{"formula": "GeSiS3", "sg": "P21/c", "xc": "DFT (r2SCAN)", "harmonic average of the effective mass of holes over crystal directions [mₑ]": 3.402}
{"formula": "orthorhombic ordered Mg0.4Cd0.6S0.6Se0.4", "sg": "Imm2, #44", "xc": "HSE03", "calculated max. energy gap near E_F [eV]": 2.153, "calculated ε(lowest unoccupied) − ε(highest occupied) [eV]": 2.153}
{"formula": "orthorhombic La2Zn3Ge", "sg": "Pmm2, #25", "case": "silver substituting for zinc (next to 2 Ge and 1 Zn), 1/12 substitution", "xc": "r2SCAN+D3(BJ)-ATM+SOC", "electronic DOS in a window of about ±0.4 eV centered on the Fermi energy [states/eV per atom]": 0.743}
{"formula": "LaYPd2In4", "sg": "Amm2", "case": "(010) surface, 9.1 Å film", "xc": "DFT (PBEsol)", "electron work function [eV]": 3.92}
{"formula": "tetragonal CaCo2Sn2", "sg": "I4/mmm, #139", "case": "(100)-oriented surface, 8.3 Å thin film", "xc": "MS1", "remark": "doubtful: it includes the strain energy of another functional's geometry", "surface energy per unit area [J/m2]": 0.63}
{"formula": "tetragonal Ti4MnRh3", "sg": "P4/mmm, #123", "case": "iridium substituting for rhodium (next to 1 Mn, 5 Rh and 8 Ti), 1/12 substitution", "xc": "hybrid DFT (HSE06)", "remark": "doubtful: the cells may differ in a second way, such as a distortion that only some of them made, so their differences needn't come from the stated change", "electronic DOS in a window of about ±0.4 eV centered on the Fermi energy [states/eV per atom]": 0.365}
{"formula": "tetragonal Co2Ni", "sg": "I4/mmm, #139", "xc": "DFT (r2SCAN)", "average volume per atom [Å³ per atom]": 10.7}
{"formula": "rhombohedral Sc3O", "sg": "R-3c, #167", "xc": "DFT (PBEsol)", "remark": "without LO-TO splitting", "maximum zone-center phonon frequency (no LO-TO splitting) [cm-1]": 370}
{"formula": "trigonal dibarium silicide", "sg": "P31m, #157", "xc": "hybrid DFT (HSE06)", "calculated ε(lowest unoccupied) − ε(highest occupied) [eV]": 0.054}
{"formula": "tetragonal Sc4ZrNi5", "sg": "P4/mmm, #123", "case": "(110)-oriented surface, 8.8 Å thin film", "xc": "hybrid DFT (HSE06)", "remark": "doubtful: it includes the strain energy of another functional's geometry", "surface energy per unit area [J/m2]": 1.29}
{"formula": "tetragonal TbRh2Ge2", "sg": "I4/mmm, #139", "case": "(100)-oriented surface, 8.2 Å thin film", "xc": "LDA+U", "electronic DOS in a window of about ±0.2 eV centered on the Fermi energy [states/eV per atom]": 0.595, "spin polarization near E_F [%]": 7.20, "maximum local spin moment [μ_B]": 5.969}
{"formula": "cubic Ti3Ga", "sg": "Pm-3m, #221", "xc": "WC", "remark": "doubtful", "⟨v_F⟩ [10⁵ m/s]": 2.008}
{"formula": "cubic Ba2TbSbO6", "sg": "Fm-3m, #225", "case": "(110)-oriented surface, 6.0 Å thin film", "xc": "hybrid DFT (HSE06)", "EA [eV]": 2.72}
{"formula": "orthorhombic barium disilicide", "sg": "Pnma, #62", "case": "rhodium substituting for silicon (site 2 of 3), 1/16 substitution", "xc": "DFT (PBEsol)", "cell parameter a [angstrom]": 8.659, "length of lattice vector b [angstrom]": 6.652, "c [angstrom]": 11.49, "average distance from the dopant site to its 3 nearest neighbors [angstrom]": 2.461, "volume change per atom [%]": -0.528}
{"formula": "tetragonal Ti3Pt4Bi4", "sg": "I-42m, #121", "xc": "hybrid DFT (HSE06)", "formation energy from the elements [eV atom⁻¹]": -0.67}
{"formula": "Sn3S4Se2", "sg": "C2/m", "xc": "DFT-LDA", "remark": "doubtful: it includes the strain energy of another functional's geometry", "formation energy from the elements [eV atom⁻¹]": -0.48}
{"formula": "orthorhombic HoSI", "sg": "Pmmn, #59", "case": "2D sheet, 1L nanosheet", "xc": "rVV10", "remark": "doubtful: the cells may be in different spin or electronic states, so their differences needn't come from the stated change", "energy of cleavage [J/m2]": 0.15}
{"formula": "MgSc2TaN4", "sg": "P2/m", "case": "neutral Sc vacancy (site 2 of 2), 32-atom cell", "xc": "r2SCAN-L", "electronic DOS in a window of about ±0.4 eV centered on the Fermi energy [states/eV per atom]": 0.056}
{"formula": "hexagonal ZrOs3B2", "sg": "P6/mmm, #191", "xc": "MS-B86bl", "electronic DOS in a window of about ±0.4 eV centered on the Fermi energy [states/eV per atom]": 0.606}
{"formula": "rhombohedral Pd3AuSn2Sb6", "sg": "R-3, #148", "xc": "N12", "remark": "doubtful: it includes the strain energy of another functional's geometry", "formation energy from the elements [eV atom⁻¹]": -0.25}
{"formula": "Cu3Au-type Pt3Sn", "xc": "BEEF-vdW", "electronic DOS in a window of about ±0.4 eV centered on the Fermi energy [states/eV per atom]": 0.357}
{"formula": "hexagonal TiMo3Se8", "sg": "P-6m2, #187", "case": "iodine substituting for selenium (site 2 of 4), 1/24 substitution", "xc": "DFT-LDA", "electronic DOS in a window of about ±0.4 eV centered on the Fermi energy [states/eV per atom]": 0.319}
{"formula": "Sc3Zr", "sg": "P-6m2", "case": "Hf substituting for Zr, 1 in 9", "xc": "r2SCAN+SOC", "electronic DOS in a window of about ±0.4 eV centered on the Fermi energy [states/eV per atom]": 1.512}
{"formula": "ScGe", "sg": "Cmcm", "xc": "LAK", "electronic DOS in a window of about ±0.4 eV centered on the Fermi energy [states/eV per atom]": 0.463}
{"formula": "cubic CaPdBi", "sg": "F-43m, #216", "xc": "PET-OMat-S (machine-learned potential)", "formation energy from the elements [eV atom⁻¹]": -0.71}
{"formula": "orthorhombic Pd4Cd2Ag3", "sg": "Immm, #71", "xc": "MACE-MPA-0 (machine-learned potential)", "average volume per atom [Å³ per atom]": 17.2}
{"formula": "Co2NiGa3", "sg": "P4/mmm", "case": "Ir substituting for Co, 1 in 8", "xc": "DFT (PBEsol)", "substitution energy [eV]": 0.01}
{"formula": "V2Ti2O7", "sg": "P-1", "case": "(010) surface, 5.0 Å film", "xc": "hybrid DFT (HSE06)", "remark": "doubtful: the reference from which the result counts may be unsound", "surface energy per unit area [J/m2]": 0.62}
{"formula": "zincblende indium phosphide", "sg": "F-43m, #216", "case": "tantalum substituting for indium, 1/16 substitution", "xc": "DFT (PBEsol)", "net spin magnetization integrated over the cell [μ_B]": 1.926, "maximum local spin moment [μ_B]": 0.894}
{"formula": "tetragonal Ir2AuSi2", "sg": "I4/mmm, #139", "xc": "hybrid DFT (HSE06)", "calculated E_gap [eV]": 0.00}
{"formula": "triclinic Cd3Tl2Sb3", "sg": "P-1, #2", "xc": "hybrid DFT (HSE06)", "calculated max. energy gap near E_F [eV]": 0.419, "calculated ε(lowest unoccupied) − ε(highest occupied) [eV]": 0.419}
{"formula": "hexagonal Pd5AgSn3", "sg": "P6_3/mcm, #193", "xc": "hybrid DFT (HSE06)", "calculated E_gap [eV]": 0.00}